| Compound | System | Functional | Remark | Result |
|---|---|---|---|---|
| gaseous GaMe2Ph⁻ | doublet, anion of: dimethyl(phenyl)gallium | ωB97X-D3(BJ) | - | Hirshfeld charge on the Ga atom 0.10 e; Hirshfeld charge on each methyl ligand -0.32 e; Hirshfeld charge on the phenyl ligand -0.45 e; Hirshfeld spin population on the Ga atom 0.70; Hirshfeld spin population on each methyl ligand 0.09; Hirshfeld spin population on the phenyl ligand 0.13 |
| gaseous GaMe2(NHtBu) | name: (tert-butylamido)dimethylgallium | ωB97X-D3(BJ) | - | Hirshfeld charge on the Ga atom 0.50 e; Hirshfeld charge on each methyl ligand -0.16 e; Hirshfeld charge on the tert-butylamido ligand -0.17 e |
| gaseous GaMe2Br⁻ | doublet, anion of: bromodimethylgallium | ωB97X-D3(BJ) | - | Hirshfeld charge on the Ga atom 0.07 e; Hirshfeld charge on each methyl ligand -0.31 e; Hirshfeld charge on the Br atom -0.44 e; Hirshfeld spin population on the Ga atom 0.71; Hirshfeld spin population on each methyl ligand 0.11; Hirshfeld spin population on the Br atom 0.07 |
| gaseous GaH3(NH3) | name: amminetrihydridogallium | ωB97X-D3(BJ) | - | Hirshfeld charge on the Ga atom 0.19 e; Hirshfeld charge on each lone H on the central Ga -0.16 e; Hirshfeld charge on the ammine ligand 0.29 e |
| gaseous GaMe(nBu)⁻ | singlet, anion of: butyl(methyl)gallium | ωB97X-D3(BJ) | - | Hirshfeld charge on the Ga atom -0.18 e; Hirshfeld charge on the methyl ligand -0.39 e; Hirshfeld charge on the butyl ligand -0.44 e |
| gaseous GaHEt2⁻ | doublet, anion of: diethylhydridogallium | ωB97X-D3(BJ) | the ion is at best metastable | Hirshfeld charge on the Ga atom -0.03 e; Hirshfeld charge on the lone H on the central Ga -0.22 e; Hirshfeld charge on each ethyl ligand -0.37 e; Hirshfeld spin population on the Ga atom 0.73; Hirshfeld spin population on the lone H on the central Ga 0.05; Hirshfeld spin population on each ethyl ligand 0.11 |
| gaseous GaMe2(CF3)⁺ | doublet, cation of: dimethyl(trifluoromethyl)gallium | ωB97X-D3(BJ) | - | Hirshfeld charge on the Ga atom 0.72 e; Hirshfeld charge on each methyl ligand 0.03 e; Hirshfeld charge on the trifluoromethyl ligand 0.22 e; Hirshfeld spin population on the Ga atom 0.10; Hirshfeld spin population on each methyl ligand 0.03; Hirshfeld spin population on the trifluoromethyl ligand 0.84 |
| gaseous GaCl3(AsH3) | name: (arsine)trichlorogallium | ωB97X-D3(BJ) | - | Hirshfeld charge on the Ga atom 0.36 e; Hirshfeld charge on each Cl atom -0.24 e; Hirshfeld charge on the arsine ligand 0.35 e |
| gaseous GaCl3(OH2) | name: aquatrichlorogallium | ωB97X-D3(BJ) | - | Hirshfeld charge on the Ga atom 0.43 e; least positive Hirshfeld charge on one Cl atom -0.24 e; most positive Hirshfeld charge on one Cl atom -0.22 e; Hirshfeld charge on the aqua ligand 0.26 e |
| gaseous GaMe2(O2CH)⁺ | doublet, cation of: (formato)dimethylgallium | ωB97X-D3(BJ) | - | Hirshfeld charge on the Ga atom 0.69 e; least positive Hirshfeld charge on one methyl ligand 0.07 e; most positive Hirshfeld charge on one methyl ligand 0.29 e; Hirshfeld charge on the formato ligand -0.05 e; Hirshfeld spin population on the Ga atom 0.15; lowest Hirshfeld spin population on one methyl ligand 0.13 |
| gaseous Ga(EtCp)Me⁺ | singlet, cation of: (ethylcyclopentadienyl)(methyl)gallium | ωB97X-D3(BJ) | - | Hirshfeld charge on the Ga atom 0.59 e; Hirshfeld charge on the ethylcyclopentadienyl ligand 0.37 e; Hirshfeld charge on the methyl ligand 0.04 e |
| gaseous GaCl(NEt2)⁺ | singlet, cation of: chloro(diethylamido)gallium | ωB97X-D3(BJ) | the ion is at best metastable | Hirshfeld charge on the Ga atom 0.71 e; Hirshfeld charge on the Cl atom -0.02 e; Hirshfeld charge on the diethylamido ligand 0.31 e |
| gaseous GaMe3(AsH3)⁺ | doublet, cation of: (arsine)trimethylgallium | ωB97X-D3(BJ) | - | Hirshfeld charge on the Ga atom 0.48 e; least positive Hirshfeld charge on one methyl ligand -0.06 e; most positive Hirshfeld charge on one methyl ligand 0.22 e; Hirshfeld charge on the arsine ligand 0.41 e; Hirshfeld spin population on the Ga atom 0.13; lowest Hirshfeld spin population on one methyl ligand 0.05 |
| gaseous GaOF⁻ | doublet, anion of: fluorooxogallium | ωB97X-D3(BJ) | - | Hirshfeld charge on the Ga atom 0.09 e; Hirshfeld charge on the O atom -0.66 e; Hirshfeld charge on the F atom -0.43 e; Hirshfeld spin population on the Ga atom 0.61; Hirshfeld spin population on the O atom 0.31; Hirshfeld spin population on the F atom 0.08 |
| gaseous GaMe2(NHtBu)⁺ | doublet, cation of: (tert-butylamido)dimethylgallium | ωB97X-D3(BJ) | - | Hirshfeld charge on the Ga atom 0.62 e; Hirshfeld charge on each methyl ligand -0.05 e; Hirshfeld charge on the tert-butylamido ligand 0.48 e; Hirshfeld spin population on the Ga atom 0.02; Hirshfeld spin population on each methyl ligand 0.02; Hirshfeld spin population on the tert-butylamido ligand 0.94 |
| gaseous GaH(OMe)2 | name: hydridodimethoxogallium | ωB97X-D3(BJ) | - | Hirshfeld charge on the Ga atom 0.60 e; Hirshfeld charge on the lone H on the central Ga -0.09 e; least positive Hirshfeld charge on one methoxo ligand -0.26 e; most positive Hirshfeld charge on one methoxo ligand -0.25 e |
| gaseous GaMe2(OPh)⁻ | doublet, anion of: dimethyl(phenoxo)gallium | ωB97X-D3(BJ) | - | Hirshfeld charge on the Ga atom 0.17 e; Hirshfeld charge on each methyl ligand -0.31 e; Hirshfeld charge on the phenoxo ligand -0.56 e; Hirshfeld spin population on the Ga atom 0.70; Hirshfeld spin population on each methyl ligand 0.1; Hirshfeld spin population on the phenoxo ligand 0.09 |
| gaseous GaMe(NiPr2)⁺ | singlet, cation of: (diisopropylamido)(methyl)gallium | ωB97X-D3(BJ) | - | Hirshfeld charge on the Ga atom 0.69 e; Hirshfeld charge on the methyl ligand 0.05 e; Hirshfeld charge on the diisopropylamido ligand 0.26 e |
| gaseous GaBr3(thf)⁻ | doublet, in loosely held pieces, anion of: tribromo(tetrahydrofuran)gallium | ωB97X-D3(BJ) | - | Hirshfeld charge on the Ga atom 0.12 e; least positive Hirshfeld charge on one Br atom -0.36 e; most positive Hirshfeld charge on one Br atom -0.31 e; Hirshfeld spin population on the Ga atom 0.62; Hirshfeld spin population on each Br atom 0.12 |
| gaseous GaH(NMe2)2⁻ | doublet, anion of: bis(dimethylamido)hydridogallium | ωB97X-D3(BJ) | the ion is at best metastable | Hirshfeld charge on the Ga atom 0.08 e; Hirshfeld charge on the lone H on the central Ga -0.20 e; least positive Hirshfeld charge on one dimethylamido ligand -0.45 e; most positive Hirshfeld charge on one dimethylamido ligand -0.43 e; Hirshfeld spin population on the Ga atom 0.70; Hirshfeld spin population on the lone H on the central Ga 0.08 |
| gaseous Ga(NH2) | name: amidogallium | ωB97X-D3(BJ) | - | Hirshfeld charge on the Ga atom 0.22 e; Hirshfeld charge on the amido ligand -0.23 e |
| gaseous GaH2(NMe2) | name: (dimethylamido)dihydridogallium | ωB97X-D3(BJ) | - | Hirshfeld charge on the Ga atom 0.42 e; Hirshfeld charge on each lone H on the central Ga -0.12 e; Hirshfeld charge on the dimethylamido ligand -0.17 e |
| gaseous GaCl(NMe2)⁺ | singlet, cation of: chloro(dimethylamido)gallium | ωB97X-D3(BJ) | - | Hirshfeld charge on the Ga atom 0.85 e; Hirshfeld charge on the Cl atom 0.01 e; Hirshfeld charge on the dimethylamido ligand 0.14 e |
| gaseous GaF3(OMe2)⁺ | doublet, in loosely held pieces, cation of: (dimethyl ether)trifluorogallium | ωB97X-D3(BJ) | - | Hirshfeld charge on the Ga atom 0.88 e; least positive Hirshfeld charge on one F atom -0.26 e; most positive Hirshfeld charge on one F atom -0.23 e; Hirshfeld spin population on the Ga atom 0.00; lowest Hirshfeld spin population on one F atom 0.00; highest Hirshfeld spin population on one F atom 0.01 |